{"formula": "ferroelectric orthorhombic (Pca2_1) Hf0.5Zr0.5O2(111) sandwiched between short-circuited Ir(111) electrodes", "case": "6 cation planes thick, ordered alloy, fcc Ir strained to fit the film, abrupt single-domain model, polarization counted from cubic fluorite, polarized from bottom to top, with one O vacancy just above cation plane 1 from the bottom (by its place in the cubic fluorite), on a site that is threefold in the bulk, one per 45 Å², neutral cell", "xc": "r2SCAN+rVV10", "remark": "not checked against measurements", "distance from the emptied site to the nearest Zr (after relaxation) [Å]": 2.17, "distance from the emptied site to the nearest O (after relaxation) [Å]": 1.87, "distance from the emptied site to the nearest Ir (after relaxation) [Å]": 2.43, "distance from the emptied site to the nearest Hf (after relaxation) [Å]": 2.22}